DFT results

Within r²SCAN, Ag2MgSiTe4 in I-42m, no. 121 is found to have a ρ_calc of 5.17 g/cm^3, an energy relative to the most stable decomposition products of 17 meV/atom and a cohesive energy Ec of 2.98 eV/atom.
Within r2SCAN+rVV10, CuCd2GaTe4 in I-4 is found to have a ρ_calc of 5.90 g/cm^3, an energy relative to the most stable decomposition products of 12 meV/atom and a cohesive energy Ec of 2.87 eV/atom.
CaFeO3 in Pnma was studied in r²SCAN, where its ρ_calc equals 4.54 g/cm^3, its energy relative to the most stable decomposition products equals -27 meV/atom, its cohesive energy Ec equals 5.33 eV/atom and its density of states at the Fermi energy equals 0.18 per eV per atom.
Within r²SCAN, NaCl-type SrS is found to have a ρ_calc of 3.60 g/cm^3, an energy relative to the most stable decomposition products of -381 meV/atom and a cohesive energy Ec of 4.84 eV/atom. In experiments on it, the density is 3.643 g/cm³ and the cohesive energy is 218.4 kcal/mol (experimental atomization energy per formula unit).